First-principles data

crystal & symmetry & functional & orbital contribution to the Ba magnetic moment with spins oriented along the c axis [μ_B] & orbital contribution to the Fe magnetic moment with spins oriented along the c axis [μ_B] & Ba orbital magnetic moment (spin quantization axis along a) [μ_B] \\
\hline
tetragonal barium iron boride (BaFeB) & P4/nmm, No. 129 & r2SCAN + spin-orbit coupling & -0.001 & 0.010 & 0.004 \\